Computed values

hexagonal Ru₄Mo [P6̄m2, no. 187], ε_biax = -2% in the (0001) plane; PET-OMat-S (machine-learned potential); volume 13.8 Å³/atom